First-principles data

crystal	space group	system	theory	result
RuGaGe	F-43m	-	HSE06	average DOS within approximately ±0.2 eV of the Fermi level 0.465 states/eV per atom; average Fermi velocity 8.541 10⁵ m/s
AgCuIn	I4mm, no. 107	-	optB88-vdW	average DOS within approximately ±0.2 eV of the Fermi level 0.269 states/eV per atom; average Fermi velocity 11.79 10⁵ m/s
Nb2Mo4RuPt	Pmmm	-	PBEsol	average DOS within approximately ±0.2 eV of the Fermi level 1.069 states/eV per atom; modulus of rigidity (Hill average) 97.77 GPa; Hill-averaged Young's modulus 261.3 GPa; Poisson's ratio (Voigt–Reuss–Hill average) 0.336; longitudinal sound speed in the polycrystalline material 5.870 km/s; speed of sound (shear waves, polycrystal) 2.916 km/s
divanadium hydride (V2H)	C222, no. 21	-	SCAN	average DOS within approximately ±0.2 eV of the Fermi level 0.637 states/eV per atom; average Fermi velocity 3.546 10⁵ m/s
Ti2GeC	R-3m, no. 166	-	PBEsol	average DOS within approximately ±0.2 eV of the Fermi level 0.525 states/eV per atom; average Fermi velocity 3.802 10⁵ m/s; Drude plasma energy ħω_p averaged over directions 4.437 eV; in-plane Drude plasma frequency 4.724 eV; c-axis unscreened plasma energy 3.800 eV; mean ρ0 × λ over crystal directions 12.23 10⁻¹⁶ Ω m²
SrCa2Al	P4mm	-	PBEsol	average DOS within approximately ±0.2 eV of the Fermi level 0.842 states/eV per atom; average Fermi velocity 3.422 10⁵ m/s; Drude plasma energy ħω_p averaged over directions 3.348 eV; in-plane Drude plasma frequency 3.348 eV; c-axis unscreened plasma energy 3.347 eV; mean ρ0 × λ over crystal directions 19.24 10⁻¹⁶ Ω m²
D1a WNi4	-	-	vdW-DF-C09	average DOS within approximately ±0.2 eV of the Fermi level 0.921 states/eV per atom
Ag2CdPbTe4	I-42m	-	TM	average DOS within approximately ±0.2 eV of the Fermi level 0.230 states/eV per atom
Sb4SeTe5	C2/m, no. 12	-	HSE06	average DOS within approximately ±0.2 eV of the Fermi level 0.111 states/eV per atom
In4AuSb5	R3m, no. 160	-	HSE06	average DOS within approximately ±0.2 eV of the Fermi level 0.340 states/eV per atom
A15 Nb3Sn	Pm-3n	+1.6% uniaxial strain along [001]	LDA	average DOS within approximately ±0.2 eV of the Fermi level 1.336 states/eV per atom
YZn2Al2	I4/mmm, no. 139	-	PBEsol	average DOS within approximately ±0.2 eV of the Fermi level 0.263 states/eV per atom; modulus of rigidity (Hill average) 55.71 GPa; Hill-averaged Young's modulus 138.4 GPa; second-order elastic constant C11 149.8 GPa; second-order elastic constant C12 46.74 GPa; second-order elastic constant C13 67.11 GPa
LuPd	Cmcm	-	PBEsol	average DOS within approximately ±0.2 eV of the Fermi level 0.614 states/eV per atom; average Fermi velocity 5.400 10⁵ m/s
D022 TaPd3	I4/mmm, no. 139	biaxially strained by +3% in the (001) plane	r2SCAN	average DOS within approximately ±0.2 eV of the Fermi level 0.372 states/eV per atom; average Fermi velocity 5.258 10⁵ m/s; energy relative to the unstrained structure 24.89 meV per atom; mean in-plane stress (negative in compression) 8.027 GPa
cobalt diantimonide (CoSb2)	I4/mcm, no. 140	-	PBEsol	average DOS within approximately ±0.2 eV of the Fermi level 0.850 states/eV per atom; second-order elastic constant C11 167.2 GPa; second-order elastic constant C12 92.88 GPa; second-order elastic constant C13 78.66 GPa; second-order elastic constant C33 160.3 GPa; second-order elastic constant C44 -6.70 GPa
yttrium monocarbide (YC)	Cmcm, no. 63	at the lattice parameters of YB	r²SCAN+SOC	average DOS within approximately ±0.2 eV of the Fermi level 0.497 states/eV per atom; average Fermi velocity 4.476 10⁵ m/s